Computed values

compound  symmetry  method  result
intermetallic SmNiIn  P6̄2m  r²SCAN  mean on site force constant (Sm) 88 N/m; mean on site force constant (Ni) 60 N/m; mean on site force constant (In) 97 N/m
Ca₂Mg(BO₃)₂  C2/m  r²SCAN  mean on site force constant (Ca) 112 N/m; mean on site force constant (Mg) 186 N/m; mean on site force constant (B) 636 N/m; mean on site force constant (O) 317 N/m
potassium calcium ruthenium oxide (K₃Ca₂RuO₆)  C2/m  r²SCAN  mean on site force constant (K) 59 N/m; mean on site force constant (Ca) 149 N/m; mean on site force constant (Ru) 475 N/m; mean on site force constant (O) 150 N/m
iron ruthenium phosphide (FeRuP₄)  P2/m  r²SCAN  mean on site force constant (Fe) 301 N/m; mean on site force constant (Ru) 360 N/m; mean on site force constant (P) 239 N/m
L10 MnGa  P4/mmm  r²SCAN  mean on site force constant (Mn) 111 N/m; mean on site force constant (Ga) 110 N/m
BiScF6  R-3  r²SCAN  mean on site force constant (Bi) 224 N/m; mean on site force constant (Sc) 306 N/m; mean on site force constant (F) 88 N/m
Cu₂PO₄  P1̄  r²SCAN  mean on site force constant (Cu) 160 N/m; mean on site force constant (P) 928 N/m; mean on site force constant (O) 336 N/m
AgRhGeS₄  Imma  r²SCAN  mean on site force constant (Ag) 70 N/m; mean on site force constant (Rh) 291 N/m; mean on site force constant (Ge) 151 N/m; mean on site force constant (S) 168 N/m
BaRu(AsO₄)₂  P3̄  r²SCAN  mean on site force constant (Ba) 56 N/m; mean on site force constant (Ru) 560 N/m; mean on site force constant (As) 721 N/m; mean on site force constant (O) 252 N/m
Mg2ZnF6  Pnnm  r²SCAN  mean on site force constant (Mg) 188 N/m; mean on site force constant (Zn) 199 N/m; mean on site force constant (F) 121 N/m
CuAlCOCl₄  P1̄  r2SCAN+rVV10  mean on site force constant (Cu) 114 N/m; mean on site force constant (Al) 261 N/m; mean on site force constant (C) 714 N/m; mean on site force constant (O) 636 N/m; mean on site force constant (Cl) 100 N/m
pyrite-type MgSe2  Pa-3  r²SCAN  mean on site force constant (Mg) 74 N/m; mean on site force constant (Se) 121 N/m
demicheleite-(I) (BiSI)  -  r2SCAN+rVV10  mean on site force constant (Bi) 101 N/m; mean on site force constant (S) 109 N/m; mean on site force constant (I) 45 N/m
magnesium indium aluminum fluoride (MgInAlF₆)  P312  r²SCAN  mean on site force constant (Mg) 203 N/m; mean on site force constant (In) 24 N/m; mean on site force constant (Al) 391 N/m; mean on site force constant (F) 136 N/m
vanadium cobalt antimonide (V₄Co₅Sb₅)  I4̄  r²SCAN  mean on site force constant (V) 184 N/m; mean on site force constant (Co) 220 N/m; mean on site force constant (Sb) 216 N/m
spinel CuIn₅S₈  -  r²SCAN  mean on site force constant (Cu) 39 N/m; mean on site force constant (In) 128 N/m; mean on site force constant (S) 122 N/m
intermetallic BaSrAuBi  F4̄3m  r2SCAN+rVV10  mean on site force constant (Ba) 59 N/m; mean on site force constant (Sr) 44 N/m; mean on site force constant (Au) 13 N/m; mean on site force constant (Bi) 66 N/m
cobalt indium fluoride (CoInF₆)  P1̄  r2SCAN+U  mean on site force constant (Co) 356 N/m; mean on site force constant (In) 319 N/m; mean on site force constant (F) 123 N/m
BaTeO₄  P2₁/c  r²SCAN  mean on site force constant (Ba) 93 N/m; mean on site force constant (Te) 739 N/m; mean on site force constant (O) 221 N/m
rubidium manganese hydride (Rb₃MnH₅)  I4/mcm  r²SCAN  mean on site force constant (Rb) 25 N/m; mean on site force constant (Mn) 155 N/m; mean on site force constant (H) 41 N/m
Ca₂Mg(CO₃)₃  P31c  r²SCAN  mean on site force constant (Ca) 127 N/m; mean on site force constant (Mg) 159 N/m; mean on site force constant (C) 912 N/m; mean on site force constant (O) 400 N/m
Y4TiSi2O9F6  Cmcm  r²SCAN  mean on site force constant (Y) 248 N/m; mean on site force constant (Ti) 370 N/m; mean on site force constant (Si) 704 N/m; mean on site force constant (O) 282 N/m; mean on site force constant (F) 108 N/m
AsS₂  P1̄  r2SCAN+rVV10  mean on site force constant (As) 148 N/m; mean on site force constant (S) 133 N/m
iron vanadium oxide (FeV₂O₄)  I4₁/a  r2SCAN+U  mean on site force constant (Fe) 142 N/m; mean on site force constant (V) 301 N/m; mean on site force constant (O) 204 N/m